monoclinic ordered Sc0.8Al0.2N [C2/m], (100) surface plane, 4.5 Å slab; HSEsol; calculated energy gap: 0.00 eV
triclinic Na4Ta3SbO12 [P-1]; HSE06@PBE; calculated energy gap: 4.44 eV
NaNbO3 [R3c], (11-20) surface, 5.5 Å film; r2SCAN meta-GGA; calculated energy gap: 3.79 eV; vs observed: bulk NaNbO3 (Pbcm): band gap = 3.4 eV (approximate typical value)
TaWMo2 [Fm-3m], (110) surface, 6.7 Å film; optB88-vdW; calculated energy gap: 0.00 eV